Task: estimate the hybrid DFT (HSE06) result for LaInSe2 [Pmn21, No. 31].
Answer: electron effective mass 1.79 electron masses

Q: What does hybrid DFT (HSE06) give for InGaAs2 [I-42d]?
A: The volume is 25.6 Å³ per atom.

Task: estimate the DFT (r2SCAN) result for HgGa4As4S [R3m, No. 160].
Answer: electron effective mass 0.05 electron masses

Task: estimate the PET-OMAD-S (machine-learned potential) result for NbPd2Al3 [P4/mmm, No. 123].
Answer: shear modulus (Hill average) 51.98 GPa, Young's modulus (Hill average) 139.9 GPa, elastic constant C11 211.0 GPa, elastic constant C12 103.5 GPa, elastic constant C13 140.3 GPa and elastic constant C33 168.2 GPa

Task: estimate the rVV10 result for ordered Zr0.5Ti0.5Se0.75S1.25 [Cm, No. 8].
Answer: volume 22.6 Å³ per atom

Q: What does HSEsol give for NbNiCo4 [F-43m, No. 216]?
A: The volume is 11.9 Å³ per atom.

Q: What does DFT (r2SCAN) give for ordered InP0.4As0.2Sb0.4 [R3m, No. 160]?
A: The lattice constant a is 4.387 Å, the lattice constant c is 53.92 Å, the density is 5.291 g/cm³ and the mean distance to the nearest neighbour is 2.636 Å.

Q: What does DFT (r2SCAN) give for Sc4FeRu3In4 [Imm2, No. 44]?
A: The shear modulus (Hill average) is 65.49 GPa, the Young's modulus (Hill average) is 166.2 GPa, the highest zone-centre vibration of the computed cell is 282.4 cm⁻¹, the Poisson's ratio (Hill average) is 0.269, the longitudinal speed of sound in a polycrystal is 5.179 km/s and the transverse speed of sound in a polycrystal is 2.913 km/s.

Task: estimate the DFT (r2SCAN) result for InAl3N4 [P3m1] (+3% uniaxial strain along [0001], other dimensions held).
Answer: mean distance to the nearest neighbour 1.938 Å, shortest distance from N to its first shell of neighbours 1.896 Å and longest distance from N to its first shell of neighbours 2.088 Å

Task: estimate the hybrid DFT (HSE06) result for Y3ScO [Pm-3m, No. 221].
Answer: volume 23.3 Å³ per atom

Task: estimate the PBEsol+DMFT result for Mo3SnS7Te [P3m1, No. 156].
Answer: largest lasting moment of a d shell in the paramagnet 0.085 μB, largest instantaneous moment of a d shell 1.760 μB and mass enhancement of the quasiparticles 1.025

Task: estimate the DFT (PBEsol) result for TaMoIr2 [I-4m2, No. 119].
Answer: volume 15.1 Å³ per atom